DFT results

| Crystal | Space group | Case | Method | DOS near EF (about ±0.4 eV) [states/eV per atom] |
|---|---|---|---|---|
| monoclinic La6GeSe5 | C2/m | phosphorus-on-selenium substitution (site 3 of 3), sublattice concentration 1/15 | HSE12s | 0.366 |